Simulation summary

When the reaction CCHCH(O)CHCHC* + O* → CCHCHC(O)CHC* + OH* on the Ru(10$\bar{1}$5) surface is calculated with r2SCAN+rVV10//rev-vdW-DF2 (remark: the same calculation in rev-vdW-DF2 missed its lab check; a much lower path may exist), the ΔE‡ from the separately adsorbed reactants is 2.29 eV. When the reaction MoH2Cp2* + O* → MoH2(cyclo[CCHCHCHCH])(Cp)* + OH* on Mo(321) is calculated with RPBE//rev-vdW-DF2 (remark: a much lower path may exist), the ΔE‡ from the separately adsorbed reactants is 1.73 eV.